{"compound": "w-boron nitride", "method": "the RPA on two polymorphs (on PBEsol's orbitals)", "E_RPA − E_RPA(other polymorph) [meV/atom]": 7}
{"compound": "monoclinic Re2SbO6", "space_group": "C2/c, #15", "method": "GGA-PBE", "crystallographic density D_x [g/cm3]": 8.76, "E_hull (compound itself excluded from the hull) [meV/atom]": 16, "cohesive energy per atom [eV atom⁻¹]": 5.59, "density of states at the Fermi energy [per eV per atom]": 0.26}
{"compound": "orthorhombic magnesium iodide", "space_group": "Cmce, #64", "method": "r²SCAN+rVV10", "magnetic moment [μB/atom]": 0.00}
{"compound": "tetragonal KTlSe2 (potassium thallium selenide)", "space_group": "I4/mcm, #140", "method": "r²SCAN", "crystallographic density D_x [g/cm3]": 5.63, "E_hull (compound itself excluded from the hull) [meV/atom]": -38, "cohesive energy per atom [eV atom⁻¹]": 2.80}
{"compound": "monoclinic MnV2S4 (manganese vanadium sulfide)", "space_group": "C2/m, #12", "method": "r²SCAN", "average volume per atom [Å^3/atom]": 17.4}
{"compound": "monoclinic Rb3As7 (rubidium arsenide)", "space_group": "P21/m, #11", "method": "r²SCAN+rVV10", "magnetic moment [μB/atom]": 0.00}
{"compound": "cubic K2MgFeH6 (potassium magnesium iron hydride)", "space_group": "Fm-3m, #225", "system": "without spin polarization", "method": "r²SCAN", "crystallographic density D_x [g/cm3]": 2.53, "cohesive energy per atom [eV atom⁻¹]": 2.36}
{"compound": "orthorhombic WReCo2Si2 (tungsten rhenium cobalt silicide)", "space_group": "Cmc21, #36", "method": "r²SCAN", "bulk modulus B [GPa]": 315}
{"compound": "trigonal NiIrZn2Ge (nickel iridium zinc germanide)", "space_group": "P3m1, #156", "method": "r²SCAN", "bulk modulus B [GPa]": 147}
{"compound": "hexagonal intermetallic Li3Hg", "space_group": "P6/mmm, #191", "method": "r²SCAN", "heat of formation [eV atom⁻¹]": -0.17}
{"compound": "hexagonal Eu2NBr", "space_group": "P63/mmc, #194", "system": "U: 5, valence: 2", "method": "r²SCAN+U, with Eu²⁺ and U = 5 eV", "uppermost filled 4f level position calculated with r2SCAN + Hubbard U [eV]": 0.6, "lowest empty 4f level in r2SCAN+U [eV]": 10.7}
{"compound": "trigonal Ba2ThN2 (barium thorium nitride)", "space_group": "P-3m1, #164", "method": "vdW-DF-cx", "magnetic moment [μB/atom]": 0.00}
{"compound": "cubic Ni3TaSe4 (nickel tantalum selenide)", "space_group": "P-43m, #215", "method": "r²SCAN+rVV10", "magnetic moment [μB/atom]": 0.38}
{"compound": "tetragonal Cr2Os3O10 (chromium osmium oxide)", "space_group": "P42/mnm, #136", "method": "r²SCAN+U", "crystallographic density D_x [g/cm3]": 8.80, "density of states at the Fermi energy [per eV per atom]": 0.20}
{"compound": "monoclinic Sb2SeS2", "space_group": "P21, #4", "method": "r²SCAN+rVV10", "average volume per atom [Å^3/atom]": 27.4}
{"compound": "rhombohedral K2Mn3F12 (potassium manganese fluoride)", "space_group": "R-3m, #166", "method": "r²SCAN+U", "remark": "the magnetic order is undecided", "max. atomic moment [Bohr magnetons]": 4.10, "saturation magnetization [T]": 0.53, "energetic preference for ferromagnetism over the lowest-lying alternative ordering [meV per magnetic atom]": 0.0}
{"compound": "tetragonal TiMnCo2Sb2 (titanium manganese cobalt antimonide)", "space_group": "P-4m2, #115", "method": "GGA-PBE", "average volume per atom [Å^3/atom]": 16.9}
{"compound": "rhombohedral MgTiN2 (magnesium titanium nitride)", "space_group": "R-3m, #166", "method": "GGA-PBE", "crystallographic density D_x [g/cm3]": 4.19, "E_hull (compound itself excluded from the hull) [meV/atom]": -120, "cohesive energy per atom [eV atom⁻¹]": 5.64}
{"compound": "monoclinic NaMoO2 (sodium molybdenum oxide)", "space_group": "C2/m, #12", "method": "r²SCAN", "magnetic moment [μB/atom]": 0.00}
{"compound": "BaZn2", "space_group": "Imma", "method": "r²SCAN", "crystallographic density D_x [g/cm3]": 5.76, "E_hull (compound itself excluded from the hull) [meV/atom]": 21, "cohesive energy per atom [eV atom⁻¹]": 1.86, "density of states at the Fermi energy [per eV per atom]": 0.54}
{"compound": "rhombohedral sodium nickel fluoride", "space_group": "R3, #146", "method": "a learned potential, harmonic, on a structure that the potential relaxed and DFT didn't", "minimum optical mode frequency at Γ from a machine-learning force field (MLFF, imaginary modes negative) [1/cm]": 40, "maximum phonon frequency at Γ from a machine-learned interatomic potential (no NAC) [1/cm]": 528, "lowest vibrational wavenumber among modes that double the unit cell (machine-learned force field, negative when imaginary) [1/cm]": 18, "wavenumber of the largest imaginary mode from a machine-learned force field (written as negative, 0 if absent) [1/cm]": 0, "highest phonon frequency from a machine-learned interatomic potential [1/cm]": 561, "MLIP-predicted mean phonon wavenumber [1/cm]": 253}
{"compound": "orthorhombic ThPaO2Cl5", "space_group": "Cmcm, #63", "system": "without spin polarization", "method": "r²SCAN", "heat of formation [eV atom⁻¹]": -2.90}
{"compound": "monoclinic Mn2Al3Si (manganese aluminum silicide)", "space_group": "C2, #5", "method": "GGA-PBE", "computed bandgap [eV]": 0.00}
{"compound": "hexagonal intermetallic LaBeAl", "space_group": "P-6m2, #187", "method": "GGA-PBE", "magnetic moment [μB/atom]": 0.11}
{"compound": "orthorhombic NaZnP (sodium zinc phosphide)", "space_group": "Pnma, #62", "method": "LAK", "average volume per atom [Å^3/atom]": 17.8}
{"compound": "orthorhombic LaYF6 (lanthanum yttrium fluoride)", "space_group": "Pmn21, #31", "method": "r²SCAN", "magnetic moment [μB/atom]": 0.00}
{"compound": "rhombohedral Ni3Tl2S2 (nickel thallium sulfide)", "space_group": "R-3m, #166", "method": "GGA-PBEsol", "crystallographic density D_x [g/cm3]": 9.28, "density of states at the Fermi energy [per eV per atom]": 0.59}
{"compound": "hexagonal intermetallic U3Rh2PtZn3", "space_group": "P-62m, #189", "method": "r²SCAN", "remark": "the magnetic order is undecided", "max. atomic moment [Bohr magnetons]": 2.09, "saturation magnetization [T]": 0.00, "absolute value of the spin polarization at E_F [%]": 0.0, "energetic preference for ferromagnetism over the lowest-lying alternative ordering [meV per magnetic atom]": -3}
{"compound": "tetragonal Mn4OSe3", "space_group": "I-42m, #121", "method": "BEEF-vdW", "magnetic moment [μB/atom]": 0.00}
{"compound": "cubic MoSCl", "space_group": "F-43m, #216", "method": "HSEsol", "computed bandgap [eV]": 1.82}
{"compound": "orthorhombic Cr3ReB2 (chromium rhenium boride)", "space_group": "Fdd2, #43", "method": "r²SCAN", "computed bandgap [eV]": 0.00}
{"compound": "monoclinic LiMnF4 (lithium manganese fluoride)", "space_group": "P2/c, #13", "method": "r²SCAN", "magnetic moment [μB/atom]": 0.00}